Simulation summary

Task: estimate the rev-vdW-DF2 result for the band of the bend of SiH bonded to three C (10 modes per cell) at the reacting site before the step Si-H* + Hf(NMe2)4 → Si-Hf(NMe2)3* + HNMe2 on (0001) face of 4H-SiC with each surface silicon capped by a single hydrogen atom (A_cell = 1.0 nm²).
Answer: harmonic wavenumber (intensity-weighted mean) 756 cm-1

Q: What does HSE06 at r2SCAN's lattice give for aluminum replacing yttrium in cubic yttria (Ia-3) (charge -1, C1 but nearly C2 symmetry, local vibrational mode: the only one found about its light atoms, mostly of atoms other than the defect's Al) (remark: its lab check passed, but had no case like this; may lie within the host's longitudinal optical band)?
A: The harmonic wavenumber is 632 cm-1.

Q: What does r2SCAN+rVV10 give for a gain peak (mostly the bend of OH bonded to Si) in the infrared difference spectrum (after less before, reacting groups only, field normal to the surface, 20 cm-1 line width) of the step O-SiMe3* + ZrCp(NMe2)3 → O-Zr(C5H5)(NMe2)2* + SiMe3(NMe2) (earlier: SiMe3(NMe2) binds at O-H and loses NMe2 as HNMe2) on alpha-cristobalite SiO₂ (101) surface carrying 4.9 × 10¹⁴ single silanols/cm² (A_cell = 1.6 nm²) (remark: such values missed their lab check in r2SCAN+rVV10; the product may have lower forms)?
A: The harmonic wavenumber is 1189 cm-1.

Task: estimate the GGA-PBEsol result for the band of the O-H stretch of OH bonded to two Al (one mode per cell) at the reacting site before the step O-SiMe3* + TiCl4 → O-TiCl3* + SiMe3Cl (earlier: SiMe3(NMe2) binds at O-H and loses NMe2 as HNMe2) on α-Al₂O₃(0001) (hydroxylated, bridging OH: 15.3 nm⁻²) (A_cell = 1.4 nm²) (remark: such values missed their lab check in r2SCAN+rVV10).
Answer: harmonic wavenumber 3671 cm-1

Q: What does GGA-PBEsol give for the band of the O-H stretch of hydrogen-bonded OH bonded to two Hf (one mode per cell) at the reacting site before the step O-H* + HfCl4 → O-HfCl3* + HCl on OH-terminated amorphous HfO₂ (6.7 OH nm⁻²) (A_cell = 1.2 nm²) (remark: such values missed their lab check in r2SCAN+rVV10; one small patch, and a learned potential made the glass)?
A: The harmonic wavenumber is 3331 cm-1.

Task: estimate the rev-vdW-DF2 result for the band of the in-plane vibration of H bonded to three Mo (the lower in wavenumber of 2 such; one mode per cell) at the reacting site after the step H2O → OH* + H* (H2O dissociates at a bond to H) on Mo(110) covered by half a monolayer of O in 3-fold hollow sites with (2×1) periodicity (A_cell = 1.1 nm²) (remark: such values missed their lab check in r2SCAN+rVV10; the product may have lower forms).
Answer: harmonic wavenumber 589 cm-1

Q: What does rev-vdW-DF2 give for the band of the rock of CH3 bonded to N (the highest in wavenumber of 3 such; one mode per cell) at the reacting site before the step NMe2* + H* → HNMe2 (earlier: HNMe2 dissociates at a bond to H) on bare iridium (111) substrate (A_cell = 1.0 nm²) (remark: such values missed their lab check in r2SCAN+rVV10)?
A: The harmonic wavenumber is 1156 cm-1.

Q: What does r2SCAN+rVV10 give for the band of the torsion of OH bonded to Ga (one mode per cell) at the reacting site after the step O-H* + O-AlMe2* → (O)2AlMe* + CH4 (earlier: AlMe3 monomer binds at O-H and loses Me as CH4) on OH-terminated amorphous InGaZnO₄ (6.9 OH nm⁻²) (A_cell = 1.2 nm²) (remark: such values missed their lab check in r2SCAN+rVV10; one small patch, and a learned potential made the glass; noisy force constants; the product may have lower forms)?
A: The harmonic wavenumber is 543 cm-1 and the harmonic wavenumber with D in place of H is 394 cm-1.

Task: estimate the GGA-PBEsol result for the band of the C-N stretch of N bonded to C and Mo (mixed with the Mo-N stretch of N bonded to C and Mo; the 3rd highest in wavenumber of 3 such; 2 modes per cell) at the reacting site after the step Si-H* + Mo(NtBu)2(NMe2)2 → Si-Mo(NtBu)2(NMe2)* + HNMe2 on 2×1-reconstructed (100) face of silicon with one hydrogen atom chemisorbed on every dimer atom (A_cell = 1.2 nm²) (remark: the product may have lower forms).
Answer: harmonic wavenumber (intensity-weighted mean) 584 cm-1

Q: What does RPBE at r2SCAN's lattice give for Fe on Ga's site next to Mg on Ga's site in wurtzite GaN (P63mc) (charge -1, Cs symmetry, local vibrational mode: the 3rd highest of 3, in a phonon gap) (remark: its lab check passed, but had no case like this)?
A: The harmonic wavenumber is 356 cm-1.

Q: What does r2SCAN+rVV10 give for the band of the C-H stretch of CH bonded to three C (the higher in wavenumber of 2 such; 3 modes per cell) at the reacting site after the step C-H* + Hf(NMe2)4 → C-Hf(NMe2)3* + HNMe2 on H/diamond(111) (one H on each outermost C) (A_cell = 0.9 nm²) (remark: the product may have lower forms)?
A: The harmonic wavenumber (intensity-weighted mean) is 3011 cm-1, the anharmonic wavenumber (Morse estimate) is 2888 cm-1 and the harmonic wavenumber with D in place of H is 2211 cm-1.

Q: What does GGA-PBEsol give for the band of the symmetric N-C stretch of CH3 bonded to N (mixed with the rock of CH3 bonded to N; the higher in wavenumber of 2 such; 2 modes per cell) at the reacting site after the step N-H* + Hf(NMe2)4 → N-Hf(NMe2)3* + HNMe2 on a-Si₃N₄ with 4.3 NH₂ sites/nm² and 4.3 NH sites/nm² (A_cell = 1.2 nm²) (remark: such values missed their lab check in r2SCAN+rVV10; one small patch, and a learned potential made the glass; the product may have lower forms)?
A: The harmonic wavenumber (intensity-weighted mean) is 967 cm-1.

Q: What does r2SCAN+rVV10 give for the band of the skeletal bend at C bonded to O and W (mixed with the skeletal bend at C bonded to O, two Ru and W; skeletal bend at W bonded to five C and four Ru; the lower in wavenumber of 2 such; 2 modes per cell) at the reacting site after the step W(CO)6 → W(CO)5* + CO* on bare ruthenium (0001) substrate (A_cell = 1.0 nm²) (remark: such values missed their lab check in r2SCAN+rVV10; the product may have lower forms)?
A: The harmonic wavenumber (intensity-weighted mean) is 369 cm-1.

Q: What does rev-vdW-DF2 give for the band of the S-H stretch of weakly hydrogen-bonded SH bonded to Ge (one mode per cell) at the reacting site after the step S-H* + SiMe3(NMe2) → S-SiMe3* + HNMe2 on Ge(100)-(2×1), with one SH and one H on each dimer, and every SH on the same side of the row (1.3 nm² cell) (remark: the product may have lower forms)?
A: The harmonic wavenumber is 2413 cm-1.

Task: estimate the rev-vdW-DF2 result for the band of the O-H stretch of hydrogen-bonded OH bonded to two Zr (one mode per cell) at the reacting site before the step O-H* + O-HfCl3* → (O)2HfCl2* + HCl (earlier: HfCl4 binds at O-H and loses Cl as HCl) on hydroxylated m-ZrO₂(-111) surface at a bridging OH coverage of 4.5 nm⁻² (A_cell = 1.3 nm²) (remark: such values missed their lab check in r2SCAN+rVV10).
Answer: harmonic wavenumber 3488 cm-1

Q: What does PBEsol at r2SCAN's lattice give for the complex formed by a zinc monovacancy and aluminum replacing zinc in zincite (zinc(II) oxide) (charge -1, C1 symmetry, local vibrational mode: the 2nd highest of 7 found about its light atoms, mainly a stretch of O-Al) (remark: its lab check passed, but had no case like this; the defect has a further local mode, which wasn't calculated)?
A: The harmonic wavenumber is 655 cm-1.